Computed values

| Crystal | Space group | Functional | Result |
|---|---|---|---|
| SrAgGa3 | I-4m2 | r2SCAN meta-GGA | compression modulus 61 GPa |
| CoPtSe4 | C2/m | r²SCAN+rVV10 | calculated energy gap 0.0 eV |